Simulation summary

trigonal Rb3TlCu2F9 [P-3m1] by r2SCAN meta-GGA → enthalpy of formation -2.34 eV per atom
Ti3NbPd12 [P4/mmm] by r2SCAN meta-GGA → enthalpy of formation -0.56 eV per atom
trigonal CsAgB2Cl8 [P-3] by r²SCAN+rVV10 → enthalpy of formation -1.32 eV per atom
Sc4RhPd2 [R-3m] by r2SCAN meta-GGA → enthalpy of formation -0.80 eV per atom